DFT results

| Crystal | Space group | System | Functional | Remark | Result |
|---|---|---|---|---|---|
| RuAl | Pm-3m | in tension along [100], other stresses relaxed | DFT (r2SCAN) | - | stiffness of the softest long-wavelength acoustic wave (at 15% tensile strain) 54.2 GPa |
| Si-doped InAs (F-43m, 6.6×10²⁰ cm⁻³, 3.7% of In sites substituted) | - | neutral dopants in a periodic supercell, undoped r2SCAN+rVV10 lattice parameters | DFT (r2SCAN) | not checked against measurements; rough, as the carriers share unlike valleys | mean linear lattice strain if the cell were freed -0.162 %; linear lattice strain per dopant density -2.47 Å³; calculated change in the band gap from the dopants' lattice strain alone 0.027 eV |
| the reaction cyclo[C(CH2CH3)(O)CCHCHCHCH]* + O* → cyclo[C(CH2CH3)(O)CCCHCHCH]* + OH* on Mo(321) | - | - | harmonic transition-state theory on rev-vdW-DF2 | this method missed its lab check on barriers | log10 of the forward rate constant in s⁻¹ (200 °C, per site at unit coverages) 1.6; log10 of the forward rate constant in s⁻¹ (300 °C, per site at unit coverages) 3.7; log10 of the forward rate constant in s⁻¹ (400 °C, per site at unit coverages) 5.3; log10 of the backward rate constant in s⁻¹ (300 °C, per site at unit coverages) 3.1 |
| isolated neutral Al–Cs atom pair | - | ΔE = E_pair − ΣE_atom, lowest electronic state identified | scalar-relativistic Hartree-Fock | not checked against measurements | interaction energy (2 Å apart) 6.035 eV; interaction energy (2.2 Å apart) 3.370 eV; interaction energy (2.4 Å apart) 1.840 eV; interaction energy (2.6 Å apart) 0.927 eV; interaction energy (2.8 Å apart) 0.388 eV |